Computed values

Formula	Symmetry	Case	Method	Remark	log10 of the chlorine solubility (atoms per host atom) at 100 °C	log10 of the chlorine solubility (atoms per host atom) at 400 °C	log10 of the chlorine solubility (atoms per host atom) at 800 °C
silver (Ag)	Fm-3m, No. 225	point defect Clᵢ, under 1 bar each of HCl and H2, if no compound forms	r²SCAN+rVV10 on rescaled r²SCAN geometries	not checked against measurements	-45.5	-27.4	-18.9